## CdMnSSe [P3m1], without spin polarization
GGA-PBE results
energy relative to the ferromagnetic start: 1669 meV per Mn atom

## wurtzite manganese monoxide, spins antiparallel between neighbouring (0001) planes
LAK results
remark: doubtful: it includes the strain energy of another functional's geometry
energy relative to the ferromagnetic start: -55.70 meV per Mn atom

## KMnH3 [Pm-3m], no spin
GGA-PBEsol results
energy relative to the ferromagnetic start: 1336 meV per Mn atom

## MnBi (manganese bismuthide) [P6$_3$/mmc], spins antiparallel between neighbouring (10$\bar{1}$0) planes
RPBE results
remark: doubtful: it includes the strain energy of another functional's geometry
energy relative to the ferromagnetic start: 178.6 meV per Mn atom

## MnSe$_3$Sn [R3], without spin polarization
r²SCAN results
remark: doubtful: it includes the strain energy of another functional's geometry
energy relative to the ferromagnetic start: 1662 meV per Mn atom

## MnO$_3$Sb [C2/c], without spin polarization
GGA-PBE results
energy relative to the ferromagnetic start: 1410 meV per Mn atom

## antiperovskite Mn3GaC [Pm-3m], spins alternating (111) planes
GGA-PBE results
remark: doubtful: it includes the strain energy of another functional's geometry
energy relative to the ferromagnetic start: -20.72 meV per Mn atom

## Mn$_3$GaN (manganese gallium nitride) [Pm$\bar{3}$m], without spin polarization
SCAN results
remark: doubtful: it includes the strain energy of another functional's geometry
energy relative to the ferromagnetic start: 431.3 meV per Mn atom

## GaMn$_2$Si [Pmn2$_1$], without spin polarization
r²SCAN results
remark: doubtful: it includes the strain energy of another functional's geometry
energy relative to the ferromagnetic start: 607.6 meV per Mn atom

## BaMn$_2$O$_6$Sr [P$\bar{6}$m2], spins antiparallel between neighbouring (0001) planes
SCAN results
remark: doubtful: it includes the strain energy of another functional's geometry
energy relative to the ferromagnetic start: -148.2 meV per Mn atom

## HgMn$_2$S$_3$ [Imm2], without spin polarization
r²SCAN results
remark: doubtful: it includes the strain energy of another functional's geometry
energy relative to the ferromagnetic start: 2053 meV per Mn atom

## ClMn$_2$P [P3m1], spins antiparallel between neighbouring (0001) planes
RPBE+U results
remark: doubtful: it includes the strain energy of another functional's geometry
energy relative to the ferromagnetic start: 566.3 meV per Mn atom

## MnB$_4$ (manganese tetraboride) [Immm], without spin polarization
GGA-PBE results
remark: doubtful: it includes the strain energy of another functional's geometry
energy relative to the ferromagnetic start: 50.57 meV per Mn atom

## MnSiN$_2$ (manganese silicon nitride) [Pna2$_1$], without spin polarization
PBEsol+U results
remark: doubtful: it includes the strain energy of another functional's geometry
energy relative to the ferromagnetic start: 3579 meV per Mn atom

## cubic potassium manganese trifluoride, without spin polarization
rev-vdW-DF2+U results
remark: doubtful: it includes the strain energy of another functional's geometry
energy relative to the ferromagnetic start: 4616 meV per Mn atom

## CsRbMnCl4 [I4mm], spins alternating (110) planes
r²SCAN results
remark: doubtful: it includes the strain energy of another functional's geometry
energy relative to the ferromagnetic start: -48.55 meV per Mn atom

## Mn$_2$O$_7$Y$_2$ [Fd$\bar{3}$m], without spin polarization
GGA-PBEsol results
energy relative to the ferromagnetic start: 1216 meV per Mn atom

## Mn3InC [Pm-3m], no spin
GGA-PBE results
remark: doubtful: it includes the strain energy of another functional's geometry
energy relative to the ferromagnetic start: 210.9 meV per Mn atom

## BaMnF$_4$ (barium manganese tetrafluoride) [Cmc2$_1$], without spin polarization
GGA-PBEsol results
remark: doubtful: it includes the strain energy of another functional's geometry
energy relative to the ferromagnetic start: 2684 meV per Mn atom

## alpha-manganese(II) telluride [P6$_3$/mmc], without spin polarization
GGA-PBE results
remark: doubtful
energy relative to the ferromagnetic start: 491.5 meV per Mn atom

## ZrAl3-type MnPd$_3$, without spin polarization
PW91 results
remark: doubtful: it includes the strain energy of another functional's geometry
energy relative to the ferromagnetic start: 1618 meV per Mn atom

## Al$_2$Ga$_3$Mn$_5$ [C2/m], spins antiparallel between neighbouring (010) planes
r²SCAN results
remark: doubtful: it includes the strain energy of another functional's geometry
energy relative to the ferromagnetic start: 4.39 meV per Mn atom

## CaMnO$_3$ (calcium manganate) [Pnma], without spin polarization
GGA-PBE results
energy relative to the ferromagnetic start: 1042 meV per Mn atom

## Mn2AgAl [P4/mmm], spins alternating (001) planes
r²SCAN results
remark: doubtful: it includes the strain energy of another functional's geometry
energy relative to the ferromagnetic start: -29.89 meV per Mn atom